Calculated properties

With r²SCAN, we obtain for triclinic TaNbW2Si8 (P-1) a Nb–neighbour distance averaged over the 10 closest atoms of 2.664 Å.

In the lab, bulk TiO2 (anatase, I41/amd) shows a band gap of 3.28 eV (commercial powder, 9 m2/g). Calculations on a (001)-oriented surface of orthorhombic TiO2 (Pnma) (film 18.1 angstroms in thickness) with B3LYP yield a theoretical E_g of 4.26 eV.

With PET-MAD-S 1.6+D3(BJ) (machine-learned potential), we obtain for the neutral V_{Se} defect (site 1 of 3) in trigonal Ga4Se3S (P3m1) (32-atom host supercell, chemical potentials taken from the elemental phases) a formation energy E_f of 3.32 eV.

With PBEsol+D3(BJ), we obtain for a neutral Si vacancy (site 3 of 5) in Si5C3 (Pm) (32-atom cell, Si-rich) (remark: doubtful: it includes the strain energy of another functional's geometry) a formation energy E_f of 0.15 eV.